the reaction CH3CH2CH* → CH3CH2C* + H* on Al-terminated θ-CuAl2(001) was studied in harmonic transition-state theory on optB88-vdW//rev-vdW-DF2 (remark: the same calculation in rev-vdW-DF2 missed its lab check on barriers; the surface itself rearranges), where its log10 of the rate constant of the forward reaction in s⁻¹ at 200 °C equals 0.7, its log10 of the rate constant of the forward reaction in s⁻¹ at 300 °C equals 3.0, its log10 of the rate constant of the forward reaction in s⁻¹ at 400 °C equals 4.6 and its log10 of the reverse reaction rate per site in s⁻¹ at unit coverages and 300 °C equals 4.5.

the reaction HBr* → Br* + H* on Si-terminated NbSi2(10-12) was studied in RPBE//rev-vdW-DF2 (remark: not checked against measurements), where its ΔrE for separately adsorbed species equals -1.49 eV.

Within HISS, an interstitial N2 molecule in amorphous In-Zn oxide (In:Zn = 1:5) (at a site beside a void where it rests at charge 0 as an N2 molecule, with N bonded to Zn at 2.26 Å, and N bonded to Zn at 2.44 Å, Fermi level at the conduction band minimum, against N2 gas) (remark: a learned potential made the glass; not checked against measurements; without dispersion; one site in one model; includes a lasting rearrangement of the glass) is found to have a formation energy at charge 0 of 1.48 eV.

Within a mean-field microkinetic model on optB88-vdW//rev-vdW-DF2 (worse than guessing on published processes), thermal AB-cycle ALD of WSi2 (A = W(C6H6)2, B = SiH3CH3) on Si-terminated tetragonal WSi2(112) (doses: 10 Pa for 2 s then 100 Pa for 10 s, with 5 s purges) (remark: this model missed its lab check; the model has no sink for the precursor's carbon, so any that stays limits growth; saturation is unsure, as dense layers rebuild the surface; no growth of WSi2, with solid SiC favoured; that may be false, as this functional puts deposition too far uphill; the lack of growth may be false, as a ligand can't leave in the model) is found to have a net growth per cycle (GPC) of Si at 100 °C of 0.00 atoms/nm², a net growth per cycle (GPC) of W at 100 °C of 0.00 atoms/nm², a net growth per cycle (GPC) of Si at 200 °C of 0.00 atoms/nm² and a net growth per cycle (GPC) of W at 200 °C of 0.00 atoms/nm².